Computed values

Formula & Symmetry & System & Method & Remark & Result \\
\hline
amorphous 1:2:1 indium-gallium-zinc oxide & - & In atom (bonded to 6 O; 3.49 Å from the defect) at an O vacancy (charge +2; the missing O was bonded to 1 Ga and 3 Zn; nearest metals Zn at 2.2 Å, Zn at 2.4 Å, Ga at 2.7 Å, Zn at 2.9 Å and In at 3.5 Å) & HSE06 on r²SCAN geometries & such values missed their lab check, which had only other elements; a learned potential made the glass & quadrupole coupling C_Q of ¹¹⁵In -103 MHz \\
Ni-Al compound Ni$_5$Al$_3$ & Cmmm & 0.2 atomic percent excess aluminum, in the setting with a shorter than b & r²SCAN + transition-state theory with r²SCAN vibrations & this method missed its lab check on diffusion in compounds; a lower path may exist & Arrhenius activation energy at 300 °C of the net-transport (not tracer) diffusivity of Al (along a) 3.20 eV; log10 of the net-transport (not tracer) diffusivity of Al in cm²/s at 100 °C (along a) -46.5; log10 of the net-transport (not tracer) diffusivity of Al in cm²/s at 300 °C (along a) -31.4; log10 of the net-transport (not tracer) diffusivity of Al in cm²/s at 400 °C (along a) -27.2; prefactor of the net-transport (not tracer) diffusivity of Al (along a) 0.0007 cm²/s; activation volume of the net-transport (not tracer) diffusivity of Al (along a) 0.91 atomic volumes \\
amorphous oxide of In and Ga in the atomic ratio 1:1 & - & O atom (bonded to 3 In and 1 Ga; 2.95 Å from the defect) at interstitial H (charge -1; as H on metal; nearest metals Ga at 1.6 Å, Ga at 2.5 Å, Ga at 2.5 Å, In at 2.9 Å and Ga at 3.2 Å) & r2SCAN & not checked against measurements; a learned potential made the glass; usually not the lowest form at this charge; without the cell's charged background, about 0.2 eV higher per unit of positive charge; with the core hole its sign may differ & initial-state O 1s binding-energy shift (relative to its element's mean in the defect-free film) 0.29 eV; initial-state O 1s binding-energy shift (relative to the same atom without the defect) -0.03 eV \\
Ca+Zr co-substituted rocksalt GaN (cation-site fractions: 8.33% Ca, 8.33% Zr) & - & relaxed lattice parameters and positions (zero stress), one Ga$_{40}$Ca$_4$Zr$_4$N$_{48}$ SQS, no configurational averaging & r²SCAN+rVV10 & not checked against measurements & lattice constant a 4.382 Å \\
Σ51 (117)[1-10] symmetric tilt grain boundary in diamond-cubic C & - & - & r2SCAN & not checked against measurements; a lower structure may exist; may not be converged & work of separation 6.92 J/m² \\
sinoite (Si$_2$ON$_2$) & - & C substitutional on N (CN) & r²SCAN with HSE06 band edges & this method missed its lab check on levels & zero phonon line (electron capture at charge 0) 3.82 eV; relaxation energy (electron capture at charge 0) 0.96 eV; mean phonon energy (electron capture at charge 0) 99 meV; lower bound on the Huang Rhys factor (electron capture at charge 0) 9.7; classical barrier to nonradiative capture (electron capture at charge 0) 2.14 eV; emission width at 300 K (electron capture at charge 0) 0.74 eV \\
regular network O atom close to the interface of amorphous HfO$_2$ on amorphous InGaZn$_4$O$_7$ & - & 5.4 Å into the amorphous HfO2 from interface 1, total charge +1, reaction: O-H → H on another O, sought towards the channel's middle & HSE06 & one path at one site in one model; the start is hardly a minimum; not checked against measurements & forward barrier 0.02 eV; reaction energy (final less initial state) -0.72 eV \\
polar orthorhombic (Pca21) ZrO2 with Sc on 6.25% of the cation sites and compensating vacancies on 1.56% of the O sites & - & (111) film at +3% biaxial strain, one quasi-random Zr30Sc2O63 cell, single domain, axis 1 the long one and 3 along the polarization as counted from fluorite & r²SCAN+rVV10 & not checked against measurements; the polar phase is strongly distorted & elastic constant C44 62 GPa; elastic constant C55 19 GPa; elastic constant C66 61 GPa \\
As-for-N substitution at the (10$\bar{1}$0) 180° domain wall of wurtzite-structure AlN & - & IDB* boundary (zigzag), defect carrying charge 0, sheet density of one defect per 185 Å², wall translated with a flat profile & r²SCAN+rVV10 & not checked against measurements & barrier for the wall to step through the defect (easier direction) 5.898 eV; barrier for the wall to step through the defect (harder direction) 5.981 eV; highest overall climb for the wall to pass the defect (easier direction) 6.085 eV; highest overall climb for the wall to pass the defect (harder direction) 6.110 eV; barrier for the same area of wall without the defect 6.034 eV \\
unsupported (011) nanosheet comprising 5 cationic layers of orthorhombic Pbcn-ZrO$_2$ & - & Miller indices referred to a 5.0 × 5.6 × 5.2 Å cell, clean surface & r²SCAN+rVV10 & not checked against measurements; the Pbcn crystal isn't quite a minimum; it may have no barrier to the lower form; only metastable & polar displacement of the cations relative to the anions in the film's middle (in-plane magnitude) 0.052 Å; polar displacement of the cations relative to the anions in the film's middle (out-of-plane magnitude) 0.000 Å \\
amorphous 3:1:1 indium-gallium-zinc oxide & - & O atom (neighbours In at 2.01 Å (which has 5 O), In at 2.08 Å (6 O), In at 2.16 Å (5 O); 2.69 Å from the defect) at an O vacancy (charge +2; the missing O was bonded to 2 In and 2 Zn; nearest metals Zn at 2.2 Å, In at 2.4 Å, In at 2.5 Å, Zn at 2.7 Å and Ga at 3.4 Å) & LAK ΔSCF on r²SCAN geometries & not checked against measurements; a learned potential made the glass; without the cell's charged background, about 0.2 eV higher per unit of positive charge & core-level O 1s binding-energy shift (relative to its element's mean in the defect-free film) -0.15 eV \\
hafnium antimonide (HfSb) & Cmcm & r²SCAN geometry, a < b < c setting & LAK + Boltzmann transport with a constant mean free path & the same calculation in r2SCAN missed its lab check; the mean Hall coefficient's sign depends on the scattering that is assumed & ordinary weak-field Hall coefficient at 295 K (negative if electron-like) (field along a) 0.674 ×10⁻¹⁰ m³/C; ordinary weak-field Hall coefficient at 295 K (negative if electron-like) (field along b) 6.32 ×10⁻¹⁰ m³/C; ordinary weak-field Hall coefficient at 295 K (negative if electron-like) (field along c) 2.72 ×10⁻¹⁰ m³/C; ordinary weak-field Hall coefficient at 295 K (negative if electron-like) (averaged over directions) 3.24 ×10⁻¹⁰ m³/C \\
amorphous 4:1:1 indium-gallium-zinc oxide & - & O atom (bonded to 4 In; 2.22 Å from the defect) at an O vacancy (charge 0; the missing O was bonded to 4 In; nearest metals In at 1.7 Å, In at 1.9 Å, In at 2.4 Å, In at 2.7 Å and In at 3.5 Å) & LAK on r²SCAN geometries & such values missed their lab check; a learned potential made the glass; the sign means little, as η is near 1 & quadrupole coupling C_Q of ¹⁷O 1.69 MHz \\
nickel silicide (NiSi) & Pnma & freestanding 0.84 nm (001) film, 12-atomic-layer slab, Si-terminated on both sides, unrelaxed spacing of 0.59 Å to the subsurface Ni layer, ordered F adlayer of 5.9 atoms/nm² on the top surface & RPBE on rescaled r²SCAN geometries & this method missed its lab check on elements' work functions & work function (mean of the top and bottom faces) 5.04 eV \\
ZrO$_2$:La (6.25 cat%) in the monoclinic P21/c phase with compensating V_O on 1.56% of sites & - & lattice-matched to the polar phase's (111) plane under +1% biaxial strain, own minimum-energy orientation, cation disorder from a single Zr$_{30}$La$_2$O$_{63}$ SQS & LDA & not checked against measurements & shortest edge of the pseudocubic cell 4.941 Å; middle edge of the pseudocubic cell 5.077 Å; longest edge of the pseudocubic cell 5.296 Å \\
(210)-cut slab of B1-MgO (Fm-3m) with 11 cationic layers and vacuum on both sides & - & before adsorption & r²SCAN+rVV10 & not checked against measurements & spacing between cation layers 1 and 2 (counted from the surface, mean of both faces) 0.955 Å; spacing between cation layers 2 and 3 (counted from the surface, mean of both faces) 0.734 Å; spacing between cation layers 3 and 4 (counted from the surface, mean of both faces) 1.080 Å; spacing between cation layers 4 and 5 (counted from the surface, mean of both faces) 0.909 Å; spacing between cation layers 5 and 6 (counted from the surface, mean of both faces) 0.936 Å \\
gas-phase dissociation AcOMe⁺ → CH3CO⁺ + OCH3 & - & parent molecule: methyl acetate & ωB97M-V//ωB97X-D3(BJ) & not checked against measurements & dissociation energy at 0 K 1.06 eV \\
amorphous In-Ga-Zn oxide (In:Ga:Zn = 1:1:2) & - & O atom (bonded to 1 In and 3 Zn; 3.37 Å from the defect) at interstitial H (charge -1; as H on metal; nearest metals Zn at 1.7 Å, In at 1.9 Å, Ga at 2.9 Å, Zn at 3.4 Å and Zn at 3.5 Å) & LAK on r²SCAN geometries & such values missed their lab check; a learned potential made the glass; usually not the lowest form at this charge & quadrupole coupling C_Q of ¹⁷O -3.47 MHz \\
reaction Ni(acac)* + H* → Ni* + Hacac* on Ni(111) & - & Hacac: acetylacetone (enol), acac: acetylacetonate & optB88-vdW//rev-vdW-DF2 & this method puts whole depositions too far uphill & reaction energy (each species adsorbed separately) 0.93 eV \\
Au(111) with 7.7×10¹⁴ F/cm² on its terrace & - & etch step *AuF2 + *F → AuF3(g) (the Au is an adatom, and takes F from the terrace), A = 1.16 nm² per surface cell & RPBE//r²SCAN+rVV10 & not checked against measurements; a higher saddle may lie on the way; a lower path may exist & overall barrier (largest rise from any state to a later one, desorption included) 0.56 eV \\
5-layer WS$_2$ with AbA BcB AbA BcB AbA stacking & - & stacking sequence read from the bottom up, capital letters denote anions & r²SCAN+rVV10 & not checked against measurements & calculated band gap 1.3 eV \\
amorphous Si3N4 with 4.3 NH2 and 4.3 NH per nm² & - & inhibitor layer of butanethiol (bound by BuSH + NH2* → C4H9S* + NH3), 1.16 nm² cell & ωB97M-V//r²SCAN+rVV10 & r2SCAN+rVV10 missed its lab check on layers' densities and losses; one patch of a glass that a learned potential made; the slab has a lower form; this layer may not form & saturation coverage (until sites run out or further molecules gain over 0.5 eV less than the first) 3.4 molecules per nm² \\
diamond cubic Si & Fd-3m & Ga on Si's site next to interstitial Fe, charge 0, spin 3/2, about C3v symmetry, nucleus: Fe with 9 Si at 2.44 to 2.80 Å and 1 Ga at 2.49 Å, part of the defect and with the most spin & PBEsol on HSE06 geometries & transition-metal guests' couplings missed their lab check; the orbital term is left out, and may be large & isotropic ⁵⁷Fe hyperfine coupling a -11.5 MHz; axial ⁵⁷Fe hyperfine coupling b (A∥ = a + 2b) 2.23 MHz \\
SiC & P6$_3$mc & one In atom in place of Si at a (4,4) stacking fault (quadruple Shockley type) on the (0001) plane, 4H polytype, Zhdanov symbol read towards the Si-terminated face, charge state q = -1 & r²SCAN (VASP) & - & Bader charge of In (on the site nearest the fault plane) 1.2 e; shortest In-C distance (on the site nearest the fault plane) 2.122 Å; displacement of In off its site (on the site nearest the fault plane) 0.00 Å; Bader charge of In (far from the fault) 1.2 e; shortest In-C distance (far from the fault) 2.121 Å; displacement of In off its site (far from the fault) 0.01 Å \\